{"compound": "Hf2Ge", "space_group": "I4/mcm", "system": "at 300 K", "method": "r2SCAN", "remark": "metallic, and in good metals electrons carry most of the heat; the lattice part leaves out scattering by electrons, so may be too high", "electronic thermal conductivity from the Wiedemann–Franz law at 300 K [W/(m·K)]": 31, "lattice thermal conductivity [W/(m·K)]": 20, "κL (isotopically pure) [W/(m·K)]": 22, "polycrystalline lattice thermal conductivity (100 nm grain size) [W/(m·K)]": 10, "thermal diffusivity of the lattice [mm²/s]": 9.8, "constant-volume heat capacity [MJ/(m³ K)]": 2.06, "Cv-weighted anharmonic phonon linewidth as % of frequency": 0.31}